With r2SCAN on HSE06 geometries, we obtain for Hf on Al's site next to O on N's site in wurtzite AlN (P63mc) (charge -1, spin 1/2, about Cs symmetry, nucleus: Al with 4 N at 1.88 to 1.89 Å, 5.32 Å from the atom with the most spin, mean of 2 alike) (remark: the isotropic part lacks core polarization) an isotropic ²⁷Al hyperfine coupling a of 21.7 MHz and an axial ²⁷Al hyperfine coupling b (A∥ = a + 2b) of 1.36 MHz. With DFT-HSE06, we obtain for interstitial H near the interface of Si3N4 on the polar faces of Al0.25Ga0.75N (0.1 Å into the amorphous Si3N4 from interface 2, the N face, (000-1), of Al0.25Ga0.75N against Si3N4, bonded to 1 N at charge +1, bonded to 1 Si at charge -1) (remark: one site in one model; shallow levels aren't counted) a stable charge with the Fermi level at the VBM of Al0.25Ga0.75N of 1 e and a stable charge with the Fermi level at the CBM of Al0.25Ga0.75N of -1 e. With DFT-HSE06, we obtain for Pt on Si's site next to S on Si's site in diamond cubic Si (Fd-3m) (net spin 1 μB at charge -1 and 0 μB at charge -2, in a metastable form at charge -1) (remark: it has rearranged away from the named sites; one charge is never the lowest (negative U)) a transition level above valence band (-1/-2) of 0.33 eV and a transition level below conduction band (-1/-2) of 0.81 eV. Calculations on the etch step *TiF + HCl(g) → *TiF-Cl + H (on 1 O), where Cl is shared with Ti (HCl splitting its H-Cl bond) on anatase TiO2(101) with a fluorinated surface of 5.2 terminal and 5.2 bridging F per nm² (at a site with one Ti that starts bonded to O at 1.86, O at 1.93, O at 1.93, O at 1.96, O at 2.00 and F at 1.98 Å, 1.16 nm² cell) with transition-state theory on HSE06-D3(BJ)//r2SCAN+rVV10 (remark: not checked against measurements; a lower path may exist) yield a log10 of the rate of crossing the barrier in s⁻¹ (from the gas at 1 Torr, per free site, 25 °C) of -31.9, a log10 of the rate of crossing the barrier in s⁻¹ (from the gas at 1 Torr, per free site, 250 °C) of -17.3, a log10 of the rate of crossing the barrier in s⁻¹ (from the gas at 1 Torr, per free site, 600 °C) of -9.5, a log10 of the rate constant of crossing the barrier in s⁻¹ (from the adsorbed state, 25 °C) of -26.3 and a log10 of the rate constant of crossing the barrier in s⁻¹ (from the adsorbed state, 250 °C) of -10.4. With r2SCAN+rVV10, we obtain for polar orthorhombic (Pca21) ZrO2 with Mg on 3.12% of the cation sites, compensating vacancies on 1.56% of the O sites and uncompensated vacancies on 3.12% of the O sites (stress-free, one quasi-random Zr31MgO61 cell, uniform polarization reversal through the tetragonal structure) a mean travel of the anions relative to the cations of 0.553 Å and an effective charge of an anion over its travel of -1.98 e. Calculations on MoCp(CO)2(NO) adsorbed on Mo(110) precovered with 4.6 NH per nm² (lateral cell area: 1.75 nm²) with optB88-vdW//rev-vdW-DF2 (remark: the same calculation in rev-vdW-DF2 missed its lab check on clean surfaces; an adsorbed state may be short-lived) yield an adsorption energy (negative if bound) of -5.20 eV. With LAK on r2SCAN geometries, we obtain for an In atom (bonded to 6 O; 2.46 Å from the defect) at an O vacancy holding two H (charge +2; as one H on metal and a hydroxyl; the missing O was bonded to 1 In and 2 Ga; nearest metals Ga at 2.0 Å, Ga at 2.1 Å, In at 2.4 Å, In at 3.0 Å and Ga at 3.7 Å) in indium gallium oxide (amorphous, 2 In per 1 Ga) (remark: such values missed their lab check, which had only other elements; a learned potential made the glass) a quadrupole coupling C_Q of ¹¹⁵In of -221 MHz. With transition-state theory on r2SCAN+rVV10, we obtain for an individual Co adatom on Ir(111) at +1.5% (tensile) in-plane biaxial strain (remark: not checked against measurements) a rate per path of hopping in the easiest direction (25 °C) of 3.6e+08 s⁻¹, a rate per path of hopping in the easiest direction (100 °C) of 2.1e+09 s⁻¹, a rate per path of hopping in the easiest direction (250 °C) of 1.6e+10 s⁻¹ and a rate per path of hopping in the easiest direction (400 °C) of 5e+10 s⁻¹. Calculations on a bilayer of WSiGeN4 (N-Si-N-W-N-Ge-N from the bottom) with its upper layer shifted 5/12 of the cell's long diagonal from AbBcBbA AbBcBbA stacking (sites lettered from the bottom, anions in capitals, AbBcBbA BcCaCcB is at 1/3) with r2SCAN+rVV10 (remark: not checked against measurements) yield an energy relative to AbBcBbA BcCaCcB stacking of 7.43 meV per unit cell, an interlayer spacing between the facing atomic planes of 2.988 Å and an electrostatic potential step (vacuum above minus below) of -933.3 mV. Calculations on N2H4 on the clean rutile SnO2(110) surface (molecularly adsorbed at 0.78 per nm²) with rev-vdW-DF2//r2SCAN+rVV10 (remark: depends on the slab's thickness) yield an adsorption energy (negative if bound) of -2.25 eV. With HSE06 on r2SCAN geometries, we obtain for an O atom (bonded to 2 Ga and 1 Zn; 3.24 Å from the defect) at an O vacancy with one H 4.0 Å away (charge -1; as H on metal; the missing O was bonded to 2 In and 1 Ga; the metals nearest to the vacant site are Zn at 1.7 Å, In at 2.0 Å, In at 2.5 Å, Zn at 3.0 Å and Ga at 3.5 Å) in amorphous InGaZnO4 (cooled at 270 K/ps) (remark: such values missed their lab check; a learned potential made the glass; it may ionize in a larger cell; metals trap two of the electrons, and in HSE06 such forms are almost never as stable as charge +1) a quadrupole coupling C_Q of ¹⁷O of 5.58 MHz. Calculations on Ru at the Al position in alpha-aluminum(III) oxide (R-3c, #167) (charge +1, spin 1, about C1 symmetry, nucleus: Al with 6 O at 1.83 to 2.02 Å, 2.85 Å from the atom with the most spin) with DD-PBE0 on HSE06 geometries (remark: the isotropic part lacks core polarization) yield an isotropic ²⁷Al hyperfine coupling a of 6.71 MHz and an axial ²⁷Al hyperfine coupling b (A∥ = a + 2b) of 0.95 MHz. With PBE0-D3(BJ)//ωB97X-D3(BJ), we obtain for the reactant complex of the gas-phase ligand exchange SiH(N(CH3)2)3 + Zn(C2H5)2 → Si(CH2CH3)(N(CH3)2)3 + ZnH(C2H5) (singlet spin state) (remark: not checked against measurements) an enthalpy at 298 K relative to the separated reactants of -30.6 kJ/mol. With DFT-r2SCAN, we obtain for an O atom (bonded to 3 Ga; 3.71 Å from the defect) at interstitial H (charge -1; as a hydroxyl; nearest metals Zn at 2.2 Å, Ga at 2.6 Å, Ga at 2.7 Å, Ga at 2.8 Å and Ga at 2.9 Å) in amorphous Ga-Zn oxide (Ga:Zn = 5:1) (remark: not checked against measurements; a learned potential made the glass; metals trap two of the electrons; includes a lasting rearrangement of the glass; without the cell's charged background, about 0.2 eV higher per unit of positive charge; with the core hole its sign may differ) an initial-state O 1s binding-energy shift (relative to its element's mean in the defect-free film) of 0.29 eV and an initial-state O 1s binding-energy shift (relative to the same atom without the defect) of -0.36 eV. With LAK on r2SCAN geometries, we obtain for a Ga atom (bonded to 4 O; 3.68 Å from the defect) at an O vacancy (charge 0; the missing O was bonded to 3 Ga; nearest metals Ga at 1.4 Å, Ga at 1.8 Å, Ga at 2.2 Å, Ga at 3.4 Å and Ga at 3.4 Å) in indium gallium oxide (amorphous, 1 In per 5 Ga) (remark: such values missed their lab check; a learned potential made the glass) a quadrupole coupling C_Q of ⁷¹Ga of 11.1 MHz. Calculations on the AlH(CH3)/CoAl(110) adsorption system (Al/Co-terminated, 6.6 CO/nm² preadsorbed) (lateral cell area: 0.91 nm²) with r2SCAN+rVV10//rev-vdW-DF2 (remark: the same calculation in rev-vdW-DF2 missed its lab check on clean surfaces; the slab's lower magnetic state isn't used) yield a formation energy (against Al(s) and CH4(g)) of -1.33 eV and a change in adsorption energy from the clean surface (positive if weaker) of 0.44 eV. Calculations on a Mo atom (in ClMoO2; bonded to 2 O and Cl, and to Ge of the surface) of the adsorbed product of the step Ge-H* + MoO2Cl2 → Ge-MoO2Cl* + HCl on H-terminated Ge(111) (one H per top-layer Ge atom) (coverage = 0.80/nm2) with r2SCAN on r2SCAN+rVV10 geometries (remark: the product may have lower forms) yield a Bader charge of Mo (ground state) of 2.07 e. Calculations on the reaction Si-N + HCl → Si-Cl + H-N of one molecule with one Si-N bond in amorphous Hf2Si2O5N2 (at one 1.7 Å bond picked for a low transition state, with the attacked Si bonded to 3 O and 1 N, and the leaving N to 2 Si and 2 Hf at angles of 88°, 121° and 142° to the bond) with r2SCAN on r2SCAN+rVV10 geometries (remark: barely checked against measurements; a learned potential made the glass; probably about 0.2 eV too low, to judge by coupled cluster on molecules; the search is unsure in glasses with a metal; the highest of 2 saddles; the attacked bond doesn't fully break) yield a transition-state energy (relative to the free gas and the empty glass) of 1.13 eV. With harmonic transition-state theory on optB88-vdW//rev-vdW-DF2, we obtain for the reaction SiH3CH3* → SiH2CH3* + H* on Co/Si-terminated CoSi(100) precovered with 2.6 acac per nm² (1.56 nm² cell, acac: acetylacetonate) (remark: the same calculation in rev-vdW-DF2 missed its lab check on clean surfaces' barriers) a log10 of the forward rate constant in s⁻¹ (200 °C) of 7.4, a log10 of the forward rate constant in s⁻¹ (300 °C) of 8.0 and a log10 of the forward rate constant in s⁻¹ (400 °C) of 8.4. With PBEsol ΔSCF on HSE06+D3(BJ) geometries, we obtain for a Se atom (bonded to 3 W at 2.52 to 2.53 Å; 3.0 Å from the defect's centre; 1.5 Å into the monolayer WSe2 from the interface) at an O dangling bond (backed by one Hf) (charge -1; 1.0 Å into the amorphous HfO2 from the interface) in a stack of monolayer WSe2 capped with amorphous HfO2 (remark: atoms' shifts narrowly missed their lab check; one small model of the interface) a core-level Se 3d binding-energy shift (relative to the mean line inside the monolayer WSe2 without the defect) of -0.29 eV, an initial-state part of the Se 3d shift (relative to the mean line inside the monolayer WSe2 without the defect) of -0.26 eV and a final-state (screening) part of the Se 3d shift (relative to the mean line inside the monolayer WSe2 without the defect) of -0.03 eV. Calculations on a complex of Ge at the Y position and an interstitial H atom in cubic yttrium sesquioxide (Ia-3, #206) (defect charge 0, C1 point symmetry) with RPBE at r2SCAN's lattice yield a bond length H-O (at the defect) of 1.003 Å. Calculations on (0001)-oriented wurtzite Al0.67Sc0.33N between short-circuited titanium-terminated TiN(111) electrodes (8 cation planes thick, ordered alloy with zigzag chains of the rarer cation, rock-salt TiN strained to fit the film, abrupt single-domain model, polarized from bottom to top, with one added N atom in the bottom electrode, one per 55 Å², neutral cell, planes counted from the interface that the polarization points away from) with r2SCAN+rVV10 (remark: not checked against measurements; the electrode is strained by up to 5.6%; an electrode reconstructed; the added atom left the layer that it was put in) yield a mean cation Bader charge in cation plane 7 of 2.22 e and a mean cation Bader charge in cation plane 8 of 1.74 e. With harmonic transition-state theory on rev-vdW-DF2, we obtain for the dissociation of adsorbed HCHO into adsorbed HCO and H on F-precovered Rh(111) (11.9 F atoms per nm²) (lateral cell area: 1.01 nm²) (remark: this method missed its lab check on clean surfaces' barriers; the barrier may be too high, as the path starts above the reactants' lowest state; only an estimate, as no saddle converged) a log10 of the forward rate constant in s⁻¹ (200 °C) of -0.2, a log10 of the forward rate constant in s⁻¹ (300 °C) of 2.1 and a log10 of the forward rate constant in s⁻¹ (400 °C) of 3.8. Calculations on a C adatom on Au(111) with transition-state theory on PBEsol with r2SCAN+rVV10's prefactor (remark: the same calculation in r2SCAN+rVV10 missed its lab check on barriers) yield a rate per path of hopping in the easiest direction (25 °C) of 4600 s⁻¹, a rate per path of hopping in the easiest direction (100 °C) of 360000 s⁻¹, a rate per path of hopping in the easiest direction (250 °C) of 5.1e+07 s⁻¹ and a rate per path of hopping in the easiest direction (400 °C) of 8.1e+08 s⁻¹. Calculations on Sc on Hf's site next to a vacancy of O in HfO2 (Pca21) (charge +2, spin 1/2, on the O site with 3 Hf at a mean 2.10 Å, about C1 symmetry, nucleus: O with 2 Hf at 2.15 to 2.24 Å and 1 Sc at 2.26 Å, with the most spin) with DFT-HSE06 (remark: the electron may be partly the host's own) yield a net p spin on the atom (in its PAW sphere) of 0.653 electrons. Calculations on a complex of F at the S position and N at the S position in 2H-moly disulfide (2H polytype, at the measured lattice, charge -1, Cs symmetry, local vibrational mode: the 3rd highest of 5) with DFT-r2SCAN yield a harmonic wavenumber of 567 cm-1 and a harmonic wavenumber (¹⁵N in place of ¹⁴N at the defect's N) of 551 cm-1. With r2SCAN ΔSCF on r2SCAN+rVV10 geometries, we obtain for an F atom (in F4S; bonded to S, and to La of the surface; F-S 1.58 Å, F-surface La 3.00 Å) of reacted SF6 (split into F4S (on La) and 2 × F (on La)) on clean hexagonal La2O3(0001) (coverage = 0.83/nm2) (remark: its lab check passed, but had no case like this; other products may be lower; a little less sure, as it converged slowly) a core-level F 1s binding energy (from the vacuum level of the adsorbate-free surface, calibrated to one measured line) of 693.09 eV. Calculations on gaseous Ru(NH2)F4 with ωB97M-V//ωB97X-D3(BJ) yield an energy of the quartet relative to the doublet of 27.4 kJ/mol. Calculations on the reaction O-SiH2Me* + O3 → O-SiHMe(OOOH)* (oxidant's insertion; following O-H* + SiH3Me → O-SiH2Me* + H2; the grafted Si is bonded to one O of the surface) on alpha-cristobalite SiO2 (101) surface, single silanol coverage 4.9 /nm² (lateral cell area of 1.63 nm²) with r2SCAN+rVV10 yield a length of the new Si-O bond in the product of 1.69 Å and a length of the new H-O bond in the product of 0.97 Å. With ωB97M-V with measured sublimation enthalpies, we obtain for the reaction Ni(Me-amd)2(g) + 8 O3(g) → Ni(s) + 4 CO2(g) + 4 HCN(g) + 7 H2(g) + 8 O2(g) (Me-amd: N,N'-dimethylacetamidinate) (remark: this method missed its lab check) a reaction enthalpy at 298 K of -26.77 eV. Calculations on an In atom (bonded to 5 O; 2.98 Å from the defect) at an O vacancy holding two H (charge +2; as one H on metal and a hydroxyl; the missing O was bonded to 4 Zn; nearest metals Zn at 1.7 Å, Zn at 2.0 Å, Zn at 2.2 Å, Zn at 2.6 Å and In at 3.1 Å) in indium zinc oxide (amorphous, 1 In per 5 Zn) with LAK on r2SCAN geometries (remark: such values missed their lab check, which had only other elements; a learned potential made the glass; includes a lasting rearrangement of the glass) yield a quadrupole coupling C_Q of ¹¹⁵In of 170 MHz. With DFT-HSE06, we obtain for an N vacancy with added O near the interface of Si3N4 on Si(001) (0.3 Å into the amorphous Si3N4 from interface 1) (remark: one site in one model; the defect moves or rebonds away from this site; includes a wider rearrangement of the stack; not checked against measurements) a binding energy (positive if bound) relative to a free O atom (charge -1 before and after) of 7.06 eV.